Compound & Case & Method & Remark & Upper limit of log10 k∞ (k∞ in s⁻¹) at 200 °C & Upper limit of log10 k∞ (k∞ in s⁻¹) at 300 °C & Upper limit of log10 k∞ (k∞ in s⁻¹) at 400 °C \\
\hline
gas-phase reaction SbCl2Br → SbCl2 + Br & - & a collision-limit estimate on ωB97M(2)//PBE0-D3(BJ) & not checked against measurements & -13.8 & -8.5 & -4.8 \\
the gas-phase reaction TaCl(OiPr)4 → Ta(OiPr)4 + Cl & - & a collision-limit estimate on PBE0-D3(BJ) & not checked against measurements & -33.2 & -24.4 & -18.3 \\
gas-phase reaction SiI4 → SiI3 + I & - & a collision-limit estimate on ωB97M-V//PBE0-D3(BJ) & not checked against measurements & -11.2 & -6.2 & -2.6 \\
gas-phase reaction [YBr3]2 → 2 YBr3 & - & a collision-limit estimate on CCSD(T)//PBE0-D3(BJ) & not checked against measurements & -4.7 & -0.6 & 2.3 \\
gas-phase reaction BeBr2 → BeBr + Br & - & a collision-limit estimate on r2SCAN-D4//PBE0-D3(BJ) & not checked against measurements & -34.2 & -25.3 & -19.2 \\
gas-phase reaction [CuMe]2 → 2 CuMe & - & a collision-limit estimate on ωB97M-V//PBE0-D3(BJ) & not checked against measurements; unsure, as CCSD(T) disagrees & 4.4 & 6.4 & 7.8 \\
gas-phase reaction CoCp(CO)2 → CoCp(CO) + CO & - & a collision-limit estimate on PBE0-D3(BJ) & not checked against measurements & 3.7 & 6.2 & 8.0 \\
gas-phase reaction AlHI2 → AlHI + I & - & a collision-limit estimate on r2SCAN-D4//PBE0-D3(BJ) & not checked against measurements & -19.4 & -13.1 & -8.7 \\
gas-phase reaction Rh(acac)(cod) → Rh(acac) + cod & acac: acetylacetonato, cod: 1,5-cyclooctadiene & a collision-limit estimate on ωB97M-V//PBE0-D3(BJ) & not checked against measurements; unsure, as CCSD(T) disagrees; spin-contaminated; a ground state's spin is unsure & -17.6 & -10.9 & -6.2 \\
gas-phase reaction LaCl3(OH2) → LaCl3 + H2O & - & a collision-limit estimate on r2SCAN-D4//PBE0-D3(BJ) & not checked against measurements & 6.5 & 8.3 & 9.5 \\
gas-phase reaction Ti(GeH3)Cl3 → TiCl3 + GeH3 & - & a collision-limit estimate on PBE0-D3(BJ) & not checked against measurements & 1.2 & 4.2 & 6.2 \\
gas-phase reaction PtCl2(PMe3)2 → PtCl2(PMe3) + PMe3 & - & a collision-limit estimate on ωB97M-V//PBE0-D3(BJ) & not checked against measurements & -3.8 & 0.3 & 3.1 \\